DFT results

hcp palladium (space group P63/mmc) (+2% biaxial strain in (10-10), no Poisson relaxation) was studied in rev-vdW-DF2, where its calculated energy band gap equals 0.00 eV. In the lab, unstrained Pd (Fm-3m) shows a band gap of 0 eV (a metal, no gap).